transition-state theory on HSE06-D3(BJ)//r2SCAN+rVV10 gives the reaction O-H* + Ru(EtCp)2 → O-Ru(EtCp)* + EtCpH (Ru(EtCp)2 = bis(ethylcyclopentadienyl)ruthenium) at a full inhibitor layer of acetic acid (bound by AcOH + OH* → C2H3O2* + H2O; 3.4 per nm²), less one molecule per cell, on a-SiO₂ with an OH site density of 4.1 sites/nm² (surface cell area 1.45 nm², p = 10 Pa) (remark: not checked against measurements; one patch of a glass that a learned potential made; the slab has a lower form; with estimated vibrations) a log10[k_des(product) (s⁻¹)] at 250 °C of 10.6.